With LAK ΔSCF on r2SCAN geometries, we obtain for a Zn atom (with a share of the trapped electrons; neighbours O at 1.96, 2.05 and 2.19 Å; nearest metal Zn at 2.64 Å; 1.65 Å from the defect) at an O vacancy (charge 0; the missing O was bonded to 4 Zn; nearest metals Zn at 1.6 Å, Zn at 1.7 Å, Zn at 1.7 Å, Zn at 2.0 Å and Zn at 3.1 Å) in amorphous gallium-zinc oxide (1:5 Ga:Zn) (remark: not checked against measurements; a learned potential made the glass) a ΔBE(Zn 2p) relative to the Zn mean in the defect-free film of 0.77 eV.